crystal  symmetry  system  method  remark  result
cubic burnt lime  Fm$\bar{3}$m  in tension along [111], other stresses relaxed  r2SCAN  on a k-mesh that may miss the band edges  calculated band-gap energy at 12.5% tensile elongation 3.82 eV; calculated band-gap energy at 15% tensile elongation 3.70 eV; calculated band-gap energy at 17.5% tensile elongation 3.48 eV
MgO  Fm-3m  in tension along [100], other stresses relaxed  r2SCAN  on a k-mesh that may miss the band edges; past the first instability in r2SCAN  calculated band-gap energy at 10% tensile elongation 4.98 eV
hexagonal carborundum  P6$_3$mc  cleavage along the (0001) plane, 6H polytype, cut between atomic planes 1.89 Å apart, with Si outermost on one side and C on the other  r2SCAN  on a k-mesh that may miss the band edges  calculated E$_g$ (rigid opening δ = 0.15 Å) 2.14 eV; calculated E$_g$ (rigid opening δ = 0.3 Å) 1.77 eV; calculated E$_g$ (rigid opening δ = 0.45 Å) 1.43 eV; calculated E$_g$ (rigid opening δ = 0.52 Å) 1.30 eV; calculated E$_g$ (rigid opening δ = 0.6 Å) 1.17 eV; calculated E$_g$ (rigid opening δ = 0.8 Å) 0.91 eV
cubic aluminium nitride  F$\bar{4}$3m  cleavage along the (100) plane, cut between atomic planes 1.09 Å apart, with N outermost on one side and Al on the other  r2SCAN  may depend on the slab's thickness; on a k-mesh that may miss the band edges  calculated band gap at large rigid separation 0.00 eV
cubic cadmium(II) telluride  F$\bar{4}$3m  in biaxial tension in (111), equal strains in the plane, free along its normal  HSE06 on r2SCAN geometries  past the first instability in r2SCAN; on a coarse k-mesh that may miss the band edges  E$_g$ at the highest stress reached with r2SCAN 1.07 eV
InP  P63mc  wurtzite structure, in shear on (0001) along [1-100], other stresses relaxed  r2SCAN  on a coarse k-mesh that may miss the band edges  E$_g$ at the highest stress reached with r2SCAN 0.51 eV
gallium monoarsenide  F$\bar{4}$3m  ordered alloy with tin at a site fraction x = 1/8 on the gallium sublattice, neutral Ga7SnAs8 cell of symmetry F-43m, in tension along [111], other stresses relaxed  r2SCAN  on a k-mesh that may miss the band edges  calculated band gap at 0% tensile strain (highest occupied to lowest unoccupied level, zero if the solute adds carriers) 0.00 eV; calculated band gap at 1% tensile strain (highest occupied to lowest unoccupied level, zero if the solute adds carriers) 0.00 eV; calculated band gap at 2.5% tensile strain (highest occupied to lowest unoccupied level, zero if the solute adds carriers) 0.00 eV; calculated band gap at 5% tensile strain (highest occupied to lowest unoccupied level, zero if the solute adds carriers) 0.00 eV; calculated band gap at 7.5% tensile strain (highest occupied to lowest unoccupied level, zero if the solute adds carriers) 0.00 eV; calculated band gap at 10% tensile strain (highest occupied to lowest unoccupied level, zero if the solute adds carriers) 0.00 eV
cubic carbon  Fd$\bar{3}$m  cleavage along the (311) plane, cut between atomic planes 0.80 Å apart  r2SCAN  on a k-mesh that may miss the band edges  calculated E$_g$ (rigid opening δ = 1.05 Å) 0.00 eV; calculated E$_g$ (rigid opening δ = 1.4 Å) 0.00 eV; calculated E$_g$ (rigid opening δ = 1.9 Å) 0.00 eV; calculated E$_g$ (rigid opening δ = 2.6 Å) 0.00 eV; calculated E$_g$ (rigid opening δ = 3.6 Å) 0.00 eV